First-principles data

ZrO2:(La,Cl) in the polar Pca2₁ phase, 6.25% cation-site La and 3.12% anion-site Cl, zero stress, single Zr30La2O62Cl2 SQS, single domain, axis 1 ∥ long axis, axis 3 ∥ P (fluorite reference)
functional: r2SCAN+rVV10
remark: not checked against measurements
piezoelectric modulus e33: -1.88 C/m2
piezoelectric modulus e31: -1.76 C/m2
piezoelectric modulus e32: -1.92 C/m2
piezoelectric modulus e15: -0.25 C/m2
piezoelectric modulus e24: 0.64 C/m2

amorphous In-Ga-Zn-O (In:Ga:Zn = 1:3:6), Zn atom (bonded to 4 O; 3.67 Å from the defect) (the lower in coupling of 2 such) at interstitial H (charge -1; as H on metal; nearest metals Zn at 1.7 Å, Zn at 1.9 Å, Zn at 2.0 Å, Zn at 3.1 Å and Zn at 3.4 Å)
functional: HSE06 on r2SCAN geometries
remark: such values missed their lab check; a learned potential made the glass; usually not the lowest form at this charge; includes a lasting rearrangement of the glass
⁶⁷Zn quadrupole coupling C_Q (eQV_zz/h): 14.0 MHz

diamond cubic Si (No. 227), chromium–zinc complex (Cr_{i}–Zn_{Si}), charge 0, spin 2, about Cs symmetry, nucleus: Si with 4 Si at 2.33 to 2.42 Å and 1 Cr at 2.54 Å, 2.54 Å from the atom with the most spin, mean of 2 alike
functional: hybrid DFT (HSE06)
remark: the isotropic part lacks core polarization
eigenvalue of A(²⁹Si) closest to zero: 6.02 MHz
²⁹Si hyperfine parameter A2 (principal values ordered by magnitude): 6.85 MHz
²⁹Si HF tensor principal value Aii (largest in magnitude): 9.18 MHz

theta-Al2O3, silicon–gallium complex (Si_{Al}–Ga_{Al}), charge 0, spin 1/2, on the Al site with 4 O at a mean 1.77 Å and the Al site with 4 O at a mean 1.77 Å, about C1 symmetry, nucleus: O with 2 Al at 1.82 to 1.83 Å and 1 Ga at 1.84 Å, 3.34 Å from the atom with the most spin
functional: hybrid DFT (HSE06)
remark: this charge is never the stable one
¹⁷O hyperfine coupling (Axx + Ayy + Azz)/3: -86.1 MHz
uniaxial hyperfine constant b of the oxygen-17 nucleus (A∥ = a + 2b): -8.66 MHz
electric quadrupole interaction constant eQV_zz/h of O-17: 3.51 MHz
quadrupolar asymmetry parameter ηQ: 0.65
net unpaired spin inside the atomic Voronoi polyhedron: 0.061 electrons
s-projected spin magnetization within the atom's PAW sphere: 0.009 electrons

β-Si3N4(10-10) with 4.5 NH2 and 4.5 NH per nm², etch step (*N)3Si(NH2) + HF(g) + H2O(g) → (*N)2SiF(NH2) + *NH + H2O(g) (HF breaking the Si-N back bond, with H2O as the proton's relay), 1.32 nm² cell
functional: rev-vdW-DF2//r2SCAN+rVV10
remark: not checked against measurements
reaction energy ΔEr (free reactants → free products): -0.48 eV
overall reaction energy at the best site identified (reactants and products both separated): -0.77 eV

gas-phase ion-pair formation e⁻ + Ti(SiH3)(NMe2)3 → Ti(SiH3)(NMe2)2⁻ + NMe2⁺ (rearranged) + e⁻
functional: r2SCAN-D4//ωB97X-D3(BJ)
remark: not checked against measurements
thermochemical onset at 0 K: 8.77 eV

gaseous ScCl3(py), name: trichloro(pyridine)scandium
functional: binary-encounter-Bethe (BEB) theory on G0W0 levels//ωB97X-D3(BJ)
remark: not checked against measurements
electron-impact ionization rate constant (Maxwellian EEDF, Te = 2 eV): 5.8e-16 m³/s
electron-impact ionization rate constant (Maxwellian EEDF, Te = 3 eV): 5.3e-15 m³/s
electron-impact ionization rate constant (Maxwellian EEDF, Te = 5 eV): 3.6e-14 m³/s
electron-impact ionization rate constant (Maxwellian EEDF, Te = 10 eV): 1.9e-13 m³/s

α-cristobalite SiO2 cut along the (101) plane and hydroxylated to 4.9 Q³ Si–OH groups per nm², etch step (*NH)2(*O)SiF + H(g) → (*NH)2SiHF + *O• (H• breaking the Si-O back bond, from the Si side; NH in place of two of the site's O neighbours), 1.63 nm² surface cell
functional: r2SCAN+rVV10
ZPE correction to E_ads (before reaction): 0.03 eV
change in zero-point energy from the separated reactants to the product: 0.17 eV